With r²SCAN+rVV10, we obtain for the reaction N-H* + AlMe3 → N-AlMe2* + CH4 (first ligand exchange) on 2×1-reconstructed silicon (100) surface with each dimer capped by one NH₂ and one H, every NH₂ at the same end along the row (A_cell = 1.18 nm²) (remark: its k-points omit Γ, so the gap may be too wide) a lowest unoccupied level of the slab (after the step, with any gaseous product gone, relative to vacuum) of -2.76 eV.